Calculated properties

| Formula | Symmetry | Functional | Bulk modulus [GPa] | lab value |
|---|---|---|---|---|
| Ca1 Hg2 Sn2 Sr3 | P$\bar{4}$m2 | GGA-PBE | 32 | - |
| La1 Sn8 Sr1 | Amm2 | MACE-MPA-0 (machine-learned potential) | 43 | - |
| body-centered cubic Na | - | PET-OMAD-S (machine-learned potential) | 8 | bulk modulus = 6.8 GPa (bcc, 298 K) |
| Cd2 Mg2 S1 Se1 Te2 | Pmm2 | PET-MAD-S 1.6+D3(BJ) (machine-learned potential) | 45 | - |